Computed values

Q: What does r²SCAN+rVV10 give for RaAc2ZnS5 [I4/mcm]?
A: The calculated min. direct gap (incl. SOC) is 2.39 eV.

Q: What does r²SCAN+rVV10 give for Cl6KLaPb [#102]?
A: The calculated min. direct gap (incl. SOC) is 3.98 eV.

Q: What does r²SCAN+rVV10 give for CdKNaS4Sn [#82]?
A: The calculated min. direct gap (incl. SOC) is 2.42 eV.

Task: estimate the r2SCAN result for CsO3SnTl [#15].
Answer: calculated min. direct gap (incl. SOC) 2.45 eV

Q: What does r²SCAN+rVV10 give for F3OTa [#136]?
A: The calculated min. direct gap (incl. SOC) is 4.68 eV.

Q: What does r2SCAN give for BiLaO6Ra2 [#148]?
A: The calculated min. direct gap (incl. SOC) is 2.79 eV.

Task: estimate the r2SCAN result for NaNb3O16Te4 [#11].
Answer: calculated min. direct gap (incl. SOC) 2.46 eV

Task: estimate the r2SCAN result for Ga2O6SnSr [#148].
Answer: calculated min. direct gap (incl. SOC) 4.02 eV

Q: What does r²SCAN+rVV10 give for InLiTe4Zn2 [#121]?
A: The calculated min. direct gap (incl. SOC) is 1.57 eV.

Q: What does r²SCAN+rVV10 give for I4KY [#12]?
A: The calculated min. direct gap (incl. SOC) is 2.44 eV.

Q: What does r²SCAN+rVV10 give for KScTe3Zn [#63]?
A: The calculated min. direct gap (incl. SOC) is 1.00 eV.

Task: estimate the r²SCAN+rVV10 result for AsBi3S6 [#36].
Answer: calculated min. direct gap (incl. SOC) 1.14 eV